{"formula": "Ti₄ON₄ (1 0 1)", "sg": "Cm, monoclinic", "xc": "DFT-r2SCAN", "γ_surf [J/m2]": 1.31}
{"formula": "Fe₆Al₂C", "sg": "Fm3̄m, cubic", "xc": "DFT-PBEsol", "magnetic moment [μB/atom]": 1.07}
{"formula": "BaIn₂BiSb", "sg": "R3̄m, rhombohedral", "xc": "r2SCAN with spin-orbit coupling", "signed inversion gap at the r2SCAN level (positive if normal, negative if inverted) [eV]": -0.82}
{"formula": "Ca₃Ag₄Si₃", "sg": "P2₁/c, monoclinic", "xc": "DFT-r2SCAN", "magnetic moment [μB/atom]": 0.00}
{"formula": "Hg₂PoTe", "sg": "Pbam, orthorhombic", "xc": "r2SCAN+rVV10", "magnetic moment [μB/atom]": 0.00}
{"formula": "Gd4O5", "sg": "P-3m1", "xc": "DFT-r2SCAN", "E_f [eV/atom]": -3.41}
{"formula": "Cu₉ZnTa₄Ni₂S₁₆", "sg": "I4̄2m, tetragonal", "xc": "DFT-r2SCAN", "E_f [eV/atom]": -0.69}
{"formula": "CoAlO₃", "sg": "R3c, rhombohedral", "case": "spin-restricted", "xc": "r2SCAN+U", "cell volume per atom [A^3/atom]": 8.5}
{"formula": "CaMn₂F₆", "sg": "Ccce, orthorhombic", "xc": "r2SCAN+U", "cell volume per atom [A^3/atom]": 12.5}
{"formula": "ScIrSbTe₅", "sg": "C2/m, monoclinic", "xc": "r2SCAN+rVV10", "ρ [g/cc]": 7.19, "energy relative to competing phases [meV/atom]": 77, "cohesive energy E_c [eV/atom]": 3.95, "DOS(E_F) [per eV per atom]": 0.20}
{"formula": "TaMoO", "sg": "C2, monoclinic", "xc": "DFT-r2SCAN", "cell volume per atom [A^3/atom]": 14.1}
{"formula": "K₃SmSb₂", "sg": "Cmce, orthorhombic", "case": "spin-restricted", "xc": "r2SCAN+rVV10", "cell volume per atom [A^3/atom]": 41.4}
{"formula": "Ti₆Cr₆Ge₃SiSb₂", "sg": "P31m, trigonal", "xc": "DFT-r2SCAN", "ρ [g/cc]": 6.32, "energy relative to competing phases [meV/atom]": 55, "cohesive energy E_c [eV/atom]": 4.32, "DOS(E_F) [per eV per atom]": 0.33}
{"formula": "spinel manganese orthotitanate", "sg": "Fd3̄m, cubic", "expt.": "density 4.49 g/cm³ (β, cubic spinel, X-ray density)", "xc": "r2SCAN+U", "ρ [g/cc]": 4.53, "energy relative to competing phases [meV/atom]": 26}
{"formula": "MgFeVO₄", "sg": "Imma, orthorhombic", "xc": "r2SCAN+U", "cell volume per atom [A^3/atom]": 10.5}
{"formula": "tricobalt tetraselenide", "sg": "Cmmm, orthorhombic", "xc": "DFT-r2SCAN", "site magnetic moment (max.) [Bohr magnetons]": 2.18, "magnetization [T]": 0.00, "magnitude of the spin polarisation of the Fermi-level density of states [%]": 0.00, "energetic preference for ferromagnetism over the lowest-lying alternative ordering [meV per magnetic atom]": -39}
{"formula": "PtTiSF6", "sg": "C2221", "xc": "r2SCAN+U+rVV10", "ρ [g/cc]": 5.29, "energy relative to competing phases [meV/atom]": 81, "DOS(E_F) [per eV per atom]": 0.14}
{"formula": "Co3Ni4B3", "sg": "P63mc", "xc": "DFT-r2SCAN", "G [GPa]": 92, "modulus of elasticity in tension [GPa]": 242}
{"formula": "silicon diselenide", "sg": "Ibam, orthorhombic", "expt.": "SiSe2 (phase not stated): band gap 2.4 eV", "xc": "DFT-HSE06", "calculated band gap [eV]": 2.92}
{"formula": "HgThMoSe₆", "sg": "P1, triclinic", "xc": "r2SCAN+rVV10", "ρ [g/cc]": 6.77, "energy relative to competing phases [meV/atom]": 63, "cohesive energy E_c [eV/atom]": 4.20}
{"formula": "Na₂SnTeO₆", "sg": "P2₁/c, monoclinic", "xc": "DFT-HSE06", "calculated band gap [eV]": 3.00}
{"formula": "Ti₇Si₃", "sg": "P6₃mc, hexagonal", "xc": "DFT-r2SCAN", "calculated band gap [eV]": 0.00}
{"formula": "AlPO4", "sg": "Pnma", "case": "(010) surface", "xc": "DFT-r2SCAN", "γ_surf [J/m2]": 0.43}
{"formula": "TiTc₃O₁₂", "sg": "R3m, rhombohedral", "case": "double counting: following, bands: pbesol, kelvin: 600", "xc": "PBEsol+DMFT at 600 K", "magnetic-ion share of the DMFT DOS at the gap edge where that share is smaller (0 if gapless or if a wide band sets the gap) [%]": 0.00}
{"formula": "cobalt(II) oxide", "sg": "C2/m, monoclinic", "expt.": "CoO (rock-salt, Fm-3m): Néel temperature 293 K", "xc": "r2SCAN linear response, Monte Carlo", "Néel temperature from linear-response theory [K]": 395}
{"formula": "Hf2GeO5", "sg": "P21/c", "case": "no spin", "xc": "r2SCAN+rVV10", "cell volume per atom [A^3/atom]": 12.4}
{"formula": "CoGa₃", "sg": "P4₂/mnm, tetragonal", "xc": "DFT-r2SCAN", "bulk modulus K [GPa]": 114}
{"formula": "Fe₂O₃·5H₂O", "sg": "C2, monoclinic", "xc": "r2SCAN+U+rVV10", "cell volume per atom [A^3/atom]": 8.8}
{"formula": "SiO(SO3)", "sg": "Pmc21", "xc": "r2SCAN+rVV10", "magnetic moment [μB/atom]": 0.00}
{"formula": "LaGa₃O₃", "sg": "P3̄m1, trigonal", "xc": "DFT-r2SCAN", "ρ [g/cc]": 5.17, "energy relative to competing phases [meV/atom]": 404, "cohesive energy E_c [eV/atom]": 4.71, "DOS(E_F) [per eV per atom]": 0.21}
{"formula": "Zn₂GeN₂", "sg": "P1, triclinic", "case": "spin-restricted", "xc": "DFT-r2SCAN", "ρ [g/cc]": 6.24, "cohesive energy E_c [eV/atom]": 3.50, "DOS(E_F) [per eV per atom]": 0.07}
{"formula": "La₄Tc₃O₁₀(OH)₄", "sg": "C2, monoclinic", "xc": "DFT-HSE06", "calculated band gap [eV]": 2.75}